First-principles data

ScVF6 (space group #225); PET-OMat-S (machine-learned potential) (remark: doubtful: the cell and its end members may not have kept one structure); energy of mixing from VF3 and ScF3 in the Pm-3m structure -6.465 meV/atom